DFT results

half-Heusler yttrium platinum antimonide (110), d_slab = 6.9 Å by PBEsol (remark: doubtful) → work function 3.76 eV
wurtzite MgTe (space group P63mc), (11-20) surface, 11.4 Å film by PBEsol → mean distance to the nearest neighbour 2.748 Å, distance between the film's outermost nuclei 9.487 Å, shortest distance between two atoms 2.711 Å